First-principles data

Crystal	System	Functional	Remark	Change in ionization potential relative to the bare film (from the bulk VBM, averaged over both surfaces) [eV]
slab model of the orthorhombic Pca21 HfO₂ (100) surface (free-standing, 6 cation layers)	polar c axis, coverage of 3 H₂O per 25 Å² on each face	r2SCAN+rVV10	not checked against measurements; the bare film is only metastable; some molecules are loosely bound and turn easily; sensitive to the arrangement of H	-1.62
slab model of the orthorhombic Pca21 Hf₀.₅Zr₀.₅O₂ (011) surface (free-standing, 8 cation layers)	spontaneous polarization along c, Hf and Zr on alternating atomic planes, 2:1 F-for-O exchange, 3 O replaced per 37 Å² of each surface	one-shot HSE06 on r2SCAN+rVV10 orbitals and geometries	not checked against measurements; the bare film is only metastable	3.00
a free-standing (110) film of 6 cation layers cut from tetragonal (P42/nmc) ZrO2	indexed on a 3.6 × 3.6 × 5.2 Å cell, with 2 H2O taken up on each face per 26 Å² cell	HSE06 on r2SCAN+rVV10 geometries	not checked against measurements; the bare film is only metastable; sensitive to the arrangement of H	-2.03